| Compound | Case | Theory | Remark | Dipole potential step (upper vacuum relative to lower vacuum) [mV] |
|---|---|---|---|---|
| bilayer of boron phosphide on MoSSe (S-Mo-Se from the bottom) midway between AbA Ba and AbA Cb stacking | anion positions in capital letters, lowest plane first, strained to remove the lattice mismatch | HSE06-D3(BJ) on r2SCAN+rVV10 geometries | not checked against measurements | 897.9 |